| crystal | method | result |
|---|---|---|
| O/Ru(1 ML)/Pt(111) (3 L O2 dosed at 600 K) | kinetic Monte Carlo on the mean of r²SCAN and BEEF-vdW | oxygen coverage 0.20 ML |
| Si hopping along Si⁰-Si³⁺-O at a rough Si(001)/SiO2 interface (entry 25: Si-Si 2.37 Å, Si-O-Si 141°) | r²SCAN (VASP, on a learned potential's structure, mesh: 2) | defect formation energy E_form, taking the atom in crystalline silicon as the reference 3.45 eV |
| B in a void of the film (site 3, with 1 Ti and 3 Si as neighbours) at a contact of amorphous Ti0.50Si0.50 on Si, sample 1 | HSE06 with spin–orbit coupling | E_seg relative to the bulk -0.96 eV; electron injection barrier shift -0.033 eV |
| P for Si in plane 4 (site 2, with 4 Si as neighbours) at a contact of amorphous Co0.50Si0.50 on Si, sample 1 | r²SCAN (VASP, relaxed, k points: 4) | E_seg relative to the bulk -0.62 eV; electron injection barrier shift -0.530 eV; ΔV on dopant incorporation -1.98 Å³ |
| P for Ge in plane 3 (site 2, with 3 Ge and 1 Si as neighbours) at a contact of amorphous Ni0.50(Si,Ge)0.50 on Si0.5Ge0.5, sample 3 | r²SCAN (VASP, unrelaxed) | E_seg relative to the bulk -0.7 eV; electron injection barrier shift -0.415 eV |
| Cu Σ9(114) GB with O substituted at the compressed site | LDA (CP2K, on a learned potential's structure, grid ry: 600, mesh ang: 28, transmission mesh ang: 130) | specific grain boundary resistance 0.501 fΩ m² |
| boron replacing silicon at site 7, surrounded by 4 Ti, 2 Ge and 2 Si, in an amorphous Ti0.33(Si,Ge)0.67 film contacting Si0.5Ge0.5 (sample 4) | HSE06 with spin–orbit coupling | E_seg relative to the bulk -0.68 eV; electron injection barrier shift 0.001 eV |
| chemisorbed oxygen on Pd(111) with -2% lattice strain | r²SCAN (our DFT code, four layers) | O adsorption energy at 1/4 ML coverage -1.43 eV; change in surface work function upon adsorption of 1/4 ML 0.52 eV |
| (20-21) grain boundary in ruthenium doped interstitially with oxygen at position 3 | r²SCAN (CP2K, on a learned potential's structure, mesh ang: 28, transmission mesh ang: 130) | specific grain boundary resistance 0.573 fΩ m² |
| a (20-23) grain boundary in Ru with C in hole 3 | r²SCAN (our DFT code, on a learned potential's structure, mesh ang: 32) | GB segregation energy E_seg per defect -0.65 eV |
| O/Rh(1 ML)/Ir(111) (300 L O2 dosed at 600 K) | kinetic Monte Carlo on r²SCAN (VASP) | oxygen coverage 0.53 ML |
| Mo Σ13(510) grain boundary | r²SCAN | grain boundary energy per unit area 1.95 J/m2; excess volume per unit grain boundary area 0.236 Å; specific grain boundary resistance 0.576 fΩ m² |